Simulation summary

| Formula | Symmetry | Functional | Result |
|---|---|---|---|
| Sc6CO3N2 | C2/m | DFT-r2SCAN | interband contribution to ε2 at 3 eV 3.8; interband contribution to ε2 at 5 eV 4.6 |
| Y4ScS5 | I4/mmm | DFT-r2SCAN | E_f -2.21 eV atom⁻¹ |
| HfZrSi | Ima2 | DFT-r2SCAN | reflectance at a wavelength of 450 nm 48 %; reflectance at a wavelength of 550 nm 49 %; reflectance at a wavelength of 633 nm 51 %; reflectance at a wavelength of 650 nm 51 % |
| C13H14AgClN2O4S2 | P-1, #2 | r2SCAN+rVV10 | calculated band gap 2.68 eV |